With harmonic transition-state theory on optB88-vdW//rev-vdW-DF2, we obtain for the reaction ScCp2Cl* → ScCpCl* + (Cp)* on Sc/Si-terminated ScSi(010) (axes c < a < b) (remark: the same calculation in rev-vdW-DF2 missed its lab check on barriers; DFT didn't follow the whole path) a log10 of the forward rate constant in s⁻¹ (200 °C) of 10.3, a log10 of the forward rate constant in s⁻¹ (300 °C) of 10.8, a log10 of the forward rate constant in s⁻¹ (400 °C) of 11.2, a log10 of the backward rate constant in s⁻¹ (300 °C, per site at unit coverages) of 9.6 and a log10 of the reaction probability per collision from the gas (300 °C) of 0.0.

With HSE, we obtain for interstitial C atom in the vicinity of the a-HfO2/a-InGaZn4O7 interface (4.3 Å into the amorphous HfO2 from interface 1, bonded to 3 O at charge +4, bonded to 1 Hf + 2 O at charge +2, Fermi level at the VBM of amorphous InGaZn4O7, against graphite) (remark: one site in one model; includes a wider rearrangement of the stack; not converged with the cell's size; not checked against measurements) a formation energy (charge +4) of -9.36 eV and a formation energy (charge +3) of -5.24 eV.

With r2SCAN ΔSCF on r2SCAN+rVV10 geometries, we obtain for a surface O atom (bonded to H and Si, and to Cu of the adsorbate; 0.1 Å above the adsorbate-free surface's top heavy atom) beside the adsorbed product of the step O-Cu(hfac)* + HCOOH → O-Cu(O2CH)* + Hhfac (earlier: Cu(hfac)2 binds at O-H and loses hfac as Hhfac) on α-cristobalite SiO2(101) with 4.9 single silanols per nm² (coverage 0.61 per nm²) (remark: its lab check passed, but had no case like this; the product may have lower forms) a core-level O 1s binding energy (from the vacuum level of the adsorbate-free surface, calibrated to one measured line) of 539.59 eV, a core-level O 1s binding-energy shift (relative to the substrate's own line) of 1.62 eV, an initial-state part of the O 1s shift (relative to the substrate's own line) of 1.37 eV and a final-state (screening) part of the O 1s shift (relative to the substrate's own line) of 0.25 eV.

Calculations on the Ti_Co-C_i pair in cubic Co in Fm-3m, No. 225 (supercell of 108 sites, pair distance 2.05 Å, 4 shared host neighbours, C with 5 neighbouring Co) with RPBE on rescaled r2SCAN geometries (remark: not checked against measurements) yield a binding energy (positive if they attract) of -0.058 eV.

Calculations on thermal ALD of CoSi2 on Co/Si-terminated CoSi2(110) from Co(acac)2, then SiH4 (doses: 10 Pa for 2 s then 100 Pa for 10 s, with 5 s purges, acac: acetylacetonate) with a mean-field microkinetic model on r2SCAN+rVV10//rev-vdW-DF2 (worse than guessing on published processes) (remark: this model missed its lab check; the model has no sink for the precursor's carbon, so any that stays limits growth; the precursor may be bound too weakly, as this method favours another spin; no growth of CoSi2, with solid SiC favoured; that may be false, as this functional puts deposition too far uphill) yield a net Co growth per cycle (400 °C) of 0.00 atoms/nm² and a net Si growth per cycle (400 °C) of 0.00 atoms/nm².

With HSE, we obtain for a nitrogen–nitrogen defect pair (N(O)–N(O)) in monoclinic Ga1 In1 O4 Zn1 in P2/m, No. 10 (Ga and Zn ordered in rows, charge +2, spin 1, on the O site with 2 Ga and 2 Zn at a mean 1.99 Å and the O site with 3 In and 1 Zn at a mean 2.12 Å, about C1 symmetry, nucleus: O with 2 Ga at 1.85 to 2.13 Å and 2 Zn at 2.03 to 2.04 Å, 4.04 Å from the atom with the most spin) (remark: the ground state is unsure) an isotropic ¹⁷O hyperfine coupling a of -3.52 MHz, an axial ¹⁷O hyperfine coupling b (A∥ = a + 2b) of -0.90 MHz, a quadrupole coupling eQVzz/h of ¹⁷O of -2.78 MHz, a field-gradient asymmetry η of 0.24, a net spin on the atom (in its Voronoi cell) of 0.013 electrons and a net s spin on the atom (in its PAW sphere) of 0.001 electrons.

With r²SCAN, we obtain for an O atom (bonded to 2 Ga and 1 Zn; 3.08 Å from the defect) at an O vacancy holding one H (charge -1; as H on metal; the missing O was bonded to 1 Ga and 2 Zn; nearest metals Zn at 1.5 Å, Ga at 1.6 Å, Zn at 1.9 Å, Ga at 3.2 Å and Zn at 3.2 Å) in a-Ga-Zn-O (cation ratio Ga:Zn = 1:2) (remark: not checked against measurements; a learned potential made the glass; metals trap two of the electrons, and in HSE06 such forms are almost never as stable as charge +1; without the cell's charged background, about 0.2 eV higher per unit of positive charge; with the core hole its sign may differ) an initial-state O 1s binding-energy shift (relative to its element's mean in the defect-free film) of -0.18 eV and an initial-state O 1s binding-energy shift (relative to the same atom without the defect) of -0.25 eV.

Calculations on adsorbed HCOO on Ru(0001) with preadsorbed CH3 at 5.9 per nm² (in-plane cell area 1.02 nm²) with RPBE//rev-vdW-DF2 (remark: the same calculation in rev-vdW-DF2 missed its lab check on clean surfaces) yield a formation energy (against H2O(g), CH4(g) and H2(g)) of 1.50 eV and a change in adsorption energy from the clean surface (positive if weaker) of -0.07 eV.

Calculations on an O atom (bonded to 2 Al at 1.87 to 1.90 Å and 1 Ge at 1.91 Å; 3.4 Å from the defect's centre; 1.3 Å into the amorphous Al2O3 from the interface) at a Ge dangling bond (backed by three Ge) with N in place of the Ge (charge -1; spin moment 1 μB; 1.1 Å into the Ge from the interface) in a stack of Al2O3 on Ge(001) with HSE06 ΔSCF (remark: atoms' shifts narrowly missed their lab check; one small model of the interface; the mean of any spin-split line) yield a core-level O 1s binding-energy shift (relative to the same atom without the defect) of -0.48 eV.

Calculations on bulk diffusion of Mg in fcc Cu with r²SCAN (remark: this method missed its lab check) yield a migration barrier of the pair of substitutional Mg and a vacancy on Cu sites of 0.77 eV.

Calculations on ZrO2:Lu (Pca2₁, 6.25% cation-site substitution, 1.56% of O sites vacant for charge balance) (film constrained in plane to the (001) net of the polar phase, biaxially strained by 0%, own lowest-energy orientation, alloy modeled by one Zr30Lu2O63 SQS) with r²SCAN (remark: not checked against measurements) yield an energy relative to the polar Pca21 film of 0.0 meV per formula unit.

Calculations on an O atom (neighbours Ga at 1.82 Å (which has 4 O), Ga at 1.83 Å (4 O), Zn at 2.02 Å (4 O); 2.28 Å from the defect) at an O vacancy (charge +2; the missing O was bonded to 3 Ga; nearest metals Ga at 2.3 Å, Ga at 2.4 Å, Ga at 2.7 Å, Zn at 2.9 Å and Ga at 3.1 Å) in a-Ga-Zn-O (cation ratio Ga:Zn = 2:1) (convolved with a 1 eV broadening function, energies calibrated on the observed peak of ZnO) with r2SCAN with a full core hole (remark: not checked against measurements; a learned potential made the glass; includes a lasting rearrangement of the glass) yield a peak cross-section of the O K-edge absorption (1st of 4 peaks) of 1.21 Mb, a peak cross-section of the O K-edge absorption (2nd of 4 peaks) of 0.66 Mb, a peak cross-section of the O K-edge absorption (3rd of 4 peaks) of 0.49 Mb and a peak cross-section of the O K-edge absorption (4th of 4 peaks) of 0.42 Mb.

With r²SCAN, we obtain for a nitrogen–nitrogen defect pair (N(S)–N(S)) in 2H-MoS2 in P63/mmc, No. 194 (2H polytype, at the measured lattice, charge 0, D3h symmetry, local vibrational mode: the 3rd highest of 4, 2-fold degenerate) (remark: the structure may be metastable in r2SCAN) a harmonic wavenumber of 654 cm-1, a harmonic wavenumber (from the fewer displacements used to compare functionals) of 656 cm-1 and a harmonic wavenumber (¹⁵N in place of ¹⁴N at both of the defect's N) of 632 cm-1.

With a collision-limit estimate on CCSD(T)//PBE0-D3(BJ), we obtain for the gas-phase reaction Ir(iPr-amd)(CO)2 → Ir(iPr-amd)(CO) + CO (iPr-amd: N,N'-diisopropylacetamidinato) (remark: not checked against measurements) a log10 of an upper bound on the high-pressure rate constant in s⁻¹ (400 °C) of -2.7.

Calculations on the band of the Si-N stretch of NH bonded to Mo and Si (mixed with the Mo-N stretch of NH bonded to Mo and Si; the lower in wavenumber of 2 such; one mode per cell) at the reacting site after the step N-H* + MoO2Cl2 → N-MoO2Cl* + HCl on fully passivated Si(100)-2×1 with one NH2 on each dimer atom along one side of the row and one H on each along the other (in-plane cell area of 1.2 nm²) with rev-vdW-DF2 (remark: not checked against measurements; the product may have lower forms) yield an infrared intensity (per cell, field normal to the surface) of 0.2 km/mol.

With r2SCAN with a full core hole, we obtain for an O atom (neighbours Ga at 1.86 Å (which has 4 O), Ga at 1.89 Å (4 O), Ga at 1.95 Å (5 O)) in a-In-Ga-O (cation ratio In:Ga = 1:5) (pristine, quenched model 7, 1 eV broadening, energies calibrated against the measured ZnO peak) (remark: not checked against measurements; a learned potential made the glass) a peak cross-section of the O K-edge absorption (1st of 3 peaks) of 1.46 Mb, a peak cross-section of the O K-edge absorption (2nd of 3 peaks) of 1.07 Mb and a peak cross-section of the O K-edge absorption (3rd of 3 peaks) of 0.40 Mb.

Calculations on OH⁻-mediated Mo–O bond scission in the MoO3 model cluster MoO2(OH)-OMoO2OH in water (no explicit water beyond the model, etchant concentration 1 mol·L⁻¹, hydrolysis mechanism) with ωB97M-V/SMD//B3LYP-D4 (remark: this method missed its lab check; the change with temperature is unreliable; the metal has fewer neighbors than in many solids, so may react far more easily than its film; the metal may hold too few waters; with so few waters the barrier may be far off; ωB97M-V's barriers on metals are below measured ones; forms with a further bridge, which can be much lower, were left out) yield a Gibbs energy barrier at 80 °C (largest rise from the reactants or any minimum reached first) of 19.7 kJ/mol and a log10 of the Eyring rate per bond in s⁻¹ (80 °C, 1 mol/L of etchant) of 10.0.

With LAK on r2SCAN geometries, we obtain for an O atom (bonded to 4 In; 3.62 Å from the defect) at an O vacancy holding one H (charge +1; as H on metal; the missing O was bonded to 3 In and 1 Ga; nearest metals Ga at 1.9 Å, In at 2.3 Å, In at 2.5 Å, In at 2.8 Å and In at 3.5 Å) in amorphous oxide with a metal composition of In:Ga:Zn = 10:1:1 (remark: such values missed their lab check; a learned potential made the glass) a quadrupole coupling C_Q of ¹⁷O of 3.08 MHz.

With ωB97M-V//ωB97X-D3(BJ), we obtain for gaseous TeCl(NiPr2) (name: chloro(diisopropylamido)tellurium) a Te 5p share of the orbital emptied by vertical ionization of 83 %, a Cl 3p share of the orbital emptied by vertical ionization of 12 % and a root-mean-square radius of the orbital emptied by vertical ionization of 1.8 Å.

Calculations on O penetration into CoSi(100) (Co/Si termination) (O overlayer of areal density 5.1 nm⁻² (4 atoms per cell), most weakly held atom penetrating from its optimal site on the surface to its optimal site no more than 2.15 Å beneath it, remainder left adsorbed) with rev-vdW-DF2 (remark: not checked against measurements; the saddle leads to a state with another adatom moved) yield an overall barrier (without zero-point energy) of 1.68 eV.

Calculations on the reaction Zn(Me-amd)(C2H5)* → Zn(C2H5)* + Me-amd* on Ni(111) (Me-amd: N,N'-dimethylacetamidinate) with r2SCAN+rVV10//rev-vdW-DF2 (remark: this method puts whole depositions too far uphill) yield a reaction energy (each species adsorbed separately) of -0.32 eV.

With ωB97M-V/SMD//B3LYP-D4 with no outer waters, we obtain for the reaction [TiO(H2O)5]²⁺ + C6H5NO2 ⇌ [TiO(C6H5NO2)(H2O)4]²⁺ + H2O in aqueous solution (ligand, in any protonation state: picolinate) (remark: not checked against measurements, and ωB97M-V/SMD's mean absolute error on binding constants is 9.3 log units) a log10 of the equilibrium constant at 25 °C of 3.9 and a standard Gibbs energy of reaction at 25 °C of -22.3 kJ/mol.

With GGA-PBEsol, we obtain for the Cl interstitial at a ⟨100⟩ edge dislocation in cubic Mo in Im-3m, No. 229 (dislocation with b = ⟨100⟩ lying along ⟨011⟩ in the (011) slip plane, defect–image distance 8.9 Å along the line) a distance from Cl to its nearest atom (at the core) of 2.42 Å, a Löwdin charge of Cl (at the core) of 0.13 e, a distance of its best site from the core's centre of 1.2 Å and an excess Voronoi volume of its best site in the clean core of 10.3 %.

With r2SCAN on r2SCAN+rVV10 geometries, we obtain for the reaction Si-CH3 + H2S → Si-SH + CH4 of one molecule with one Si-CH3 bond in non-crystalline SiC hydrogenated to 42 at.% H (cell formula Si40C44H60) (lowest obtained in a survey of bonds of the same type) (remark: barely checked against measurements; the glass is a bond-switching model; probably about 0.2 eV too low, to judge by coupled cluster on molecules) a transition-state energy (relative to the free gas and the empty glass) of 2.23 eV.

Calculations on the gas-phase dissociation Te(NH2)(NHtBu)⁻ → Te(NH2) + NHtBu⁻ with ωB97M-V//ωB97X-D3(BJ) (remark: not checked against measurements) yield a dissociation energy at 0 K of 1.62 eV.

Calculations on NbSi2 in P6222 (C40 structure, in tension along [10-10], other stresses relaxed) with RPBE (remark: not checked against measurements) yield an engineering tensile strain at the peak stress of 15 %.

Calculations on Sn on C's site next to interstitial H in C in Fd-3m (in its lowest form at each charge) with r²SCAN yield a lowest principal value of the elastic dipole (positive if it expands the crystal) (charge +1, Fermi level at the valence band top) of 43.3 eV, a middle principal value of the elastic dipole (positive if it expands the crystal) (charge +1, Fermi level at the valence band top) of 60.1 eV and a highest principal value of the elastic dipole (positive if it expands the crystal) (charge +1, Fermi level at the valence band top) of 60.1 eV.

Calculations on a surface Al atom (bonded to 4 O, and to P of the adsorbate; 1.2 Å below the adsorbate-free surface's top heavy atom) beside intact adsorbed PH3 on clean surface of Al2O3 in the amorphous phase (0.90 nm⁻² coverage) with r2SCAN+rVV10 (remark: one small patch, and a learned potential made the glass) yield a shortest bond length Al-O of 1.72 Å, a longest bond length Al-O of 1.88 Å and a bond length Al-P (to the adsorbate) of 2.59 Å.

With r2SCAN ΔSCF on r2SCAN+rVV10 geometries, we obtain for a C atom (bonded to 3 H and Al) of intact adsorbed AlMeCl2 on OH-terminated amorphous HfO2 (6.7 OH nm⁻²) (0.84 nm⁻² coverage) (remark: not checked against measurements; one small patch, and a learned potential made the glass; partly dissociated, with a bond stretched by over 18%) a core-level C 1s binding-energy shift (relative to C bonded to 3 H and Al in gaseous AlMeCl2) of -2.86 eV, an initial-state part of the C 1s shift (relative to C bonded to 3 H and Al in gaseous AlMeCl2) of -1.94 eV and a final-state (screening) part of the C 1s shift (relative to C bonded to 3 H and Al in gaseous AlMeCl2) of -0.92 eV.

Calculations on an unsupported (0001) film with a thickness of 1.3 nm, made of hexagonal N1 Ta1 in P-6m2, No. 187 (9 atomic layers, Ta-terminated on both sides, ordered O adlayer of 6.7 atoms/nm² on the top surface, T = 300 K, transport along [11-20]) with RPBE on rescaled r2SCAN geometries (remark: not checked against measurements; a slightly lower magnetic state may exist) yield a ballistic conductance per width (Fermi level shifted by -0.2 eV) of 8.91 G₀/nm, a ballistic conductance per width (Fermi level shifted by -0.1 eV) of 8.81 G₀/nm, a ballistic conductance per width (Fermi level shifted by +0.1 eV) of 6.55 G₀/nm and a ballistic conductance per width (Fermi level shifted by +0.2 eV) of 5.25 G₀/nm.

With DD-PBE0 on HSE06 geometries, we obtain for palladium on the gallium site (Pd(Ga)) in hexagonal GaN (charge 0, spin 3/2, about C3v symmetry, nucleus: N with 4 Ga at 1.94 to 1.95 Å, 4.92 Å from the atom with the most spin, mean of 6 alike) an isotropic ¹⁴N hyperfine coupling a of 1.08 MHz, an axial ¹⁴N hyperfine coupling b (A∥ = a + 2b) of 0.33 MHz, a quadrupole coupling eQVzz/h of ¹⁴N of -0.10 MHz and a net spin on the atom (in its Voronoi cell) of 0.017 electrons.

Calculations on an O atom (bonded to 1 In and 2 Ga; 3.30 Å from the defect) at an O vacancy holding one H (charge +1; as H on metal; the missing O was bonded to 3 Ga; nearest metals Ga at 1.9 Å, Ga at 1.9 Å, Ga at 2.6 Å, In at 3.2 Å and Ga at 3.3 Å) in a-In-Ga-O (cation ratio In:Ga = 1:2) with r²SCAN (remark: not checked against measurements; a learned potential made the glass; without the cell's charged background, about 0.2 eV higher per unit of positive charge; with the core hole its sign may differ) yield an initial-state O 1s binding-energy shift (relative to its element's mean in the defect-free film) of 0.29 eV and an initial-state O 1s binding-energy shift (relative to the same atom without the defect) of -0.13 eV.